First-principles data

Task: estimate the r²SCAN result for Cu3CdMgSi (P63mc).
Answer: energy relative to the composition-weighted average of Mg2Cu3Si and Cd2Cu3Si in their P63/mmc forms -11.16 meV/atom